Calculated properties

Within DFT-LDA, RhIr3 (#221) (remark: without LO-TO splitting) is found to have a highest phonon wavenumber at q = 0 (without LO–TO splitting) of 220 cm^-1. GaBr2I (#2) (at 4 GPa) was studied in BEEF-vdW (remark: without LO-TO splitting), where its highest phonon wavenumber at q = 0 (without LO–TO splitting) equals 305 cm^-1. Within r2SCAN meta-GGA, Ag2GaBO4 (I-4) (+0.75% biaxial strain in the (001) plane) (remark: without LO-TO splitting) is found to have a highest phonon wavenumber at q = 0 (without LO–TO splitting) of 879 cm^-1. Mn4Pd4BiSb3 (P-43m) was studied in r2SCAN meta-GGA (remark: without LO-TO splitting), where its highest phonon wavenumber at q = 0 (without LO–TO splitting) equals 198 cm^-1. Within rVV10, TiHf2Se3Te3 (#156) (+1.5% uniaxial strain parallel to [11-20]) (remark: without LO-TO splitting) is found to have a highest phonon wavenumber at q = 0 (without LO–TO splitting) of 242 cm^-1. Within PET-OMAD-S (machine-learned potential), Ba3Zr2SnO9 (P-3m1) (remark: without LO-TO splitting) is found to have a highest phonon wavenumber at q = 0 (without LO–TO splitting) of 760 cm^-1. Within r2SCAN meta-GGA, Cu4Sb (#87) (remark: without LO-TO splitting) is found to have a highest phonon wavenumber at q = 0 (without LO–TO splitting) of 187 cm^-1. Within r2SCAN+D3(BJ), Zr2S2SeTe (#156) (+1.5% (0001) biaxial strain) (remark: without LO-TO splitting) is found to have a highest phonon wavenumber at q = 0 (without LO–TO splitting) of 309 cm^-1.